{"formula": "AgScO2", "sg": "P63/mmc", "case": "on the lattice of AgGaO2", "xc": "r²SCAN", "harmonic mean of the directional hole effective masses [mₑ]": 0.772}